Computed values

PBEsol predicts that La2LuFeO6 [P4/mmm] (at 5 GPa) has a magnetic moment per atom of 0.27 μB/atom.
PET-MAD-S 1.6 (machine-learned potential) predicts that Al4PAs2Sb [P3m1] has a K_0 of 66 GPa.
PBE gives orthorhombic Al₃GaN₂As₂ [Fmm2] a wavenumber of the lowest-lying optical phonon at the Brillouin zone centre (negative if imaginary) of 107.9 cm⁻¹.
PET-OMAD-S (machine-learned potential) gives trigonal Sn₃Ge₄Si₅ [P3m1] (remark: without LO-TO splitting) a top zone-centre optical mode of 438 cm⁻¹.
PBEsol gives delafossite ScCuO₂ [R3̄m] (uniaxial [0001] strain of -1.2%) a wavenumber of the lowest-lying optical phonon at the Brillouin zone centre (negative if imaginary) of 132.9 cm⁻¹, an average high-frequency dielectric constant of 6.063, a directionally averaged long-wavelength refractive index of 2.462 and a refractive index difference n_e − n_o of -0.175.
LDA gives hexagonal InC [P6₃/mmc] a density of states within about 0.2 eV of the Fermi energy of 0.469 states/eV per atom and a mean Fermi speed of 6.461 10⁵ m/s.
In the lab, CaTiO3 (perovskite, Pnma) shows a bulk modulus of 177 GPa (adiabatic aggregate value). PBEsol predicts that cubic CaTiO₃ (at 2.5 GPa) has a K_0 of 200 GPa.
MS2 predicts that an atomically thin sheet of MoSSe has an electron affinity (EA) of 4.28 eV.
PET-OMat-S (machine-learned potential) predicts that trigonal InGa₄YN₆ [P3m1] has a V/N of 13.5 A^3/atom.
PW91 gives orthorhombic IrCu₃Al₈ [C222] (+2% biaxial strain parallel to (001)) a density of states within about 0.4 eV of the Fermi energy of 0.404 states/eV per atom.
SevenNet-0 (machine-learned potential) gives Hg2SSe [P-4m2] an arithmetic mean of the Voigt and Reuss shear moduli of 9.54 GPa, a Hill Young's modulus E_H of 26.70 GPa, an elastic stiffness constant C11 of 63.38 GPa, an elastic stiffness constant C12 of 29.63 GPa, an elastic stiffness constant C13 of 40.22 GPa and an elastic stiffness constant C33 of 53.15 GPa.
PBEsol gives Mg2CdZnO4 [P4mm] (+0.8% uniaxial strain along [110]) a V/N of 10.6 A^3/atom.
HSE06@PBE gives an atomically thin sheet of H₂CdO₂ (-2% in-plane biaxial strain) a calculated electronic band gap of 3.83 eV.
r2SCAN predicts that an atomically thin sheet of GeSb₂Se₄ (+2% in-plane uniaxial strain perpendicular to the shortest lattice vector) (remark: doubtful) has an electron affinity (EA) of 4.83 eV.
PET-MAD-S 1.6 (machine-learned potential) gives monoclinic ZrSi₂O₆ [C2] (uniaxial [010] strain of +2.4%) an E_strain of 1.355 meV atom⁻¹ and a σ (uniaxial, tension positive) of 1.174 GPa.
PBE+D3(BJ) gives rhombohedral GaVGe₂ [R3m] (at 1 GPa) a volume strain ε_V of -1.124 %.